Computed values

Within r²SCAN shifted to the HSE06 gap, monoclinic BF6K2 (Cm, no. 8) is found to have a refractive index extrapolated to infinite wavelength of 1.40, an optical dielectric constant of 1.96, a real refractive index (589 nm) of 1.41, a long-wavelength Δn of 0.161, a double refraction for 589 nm light of 0.186 and a νd of 42.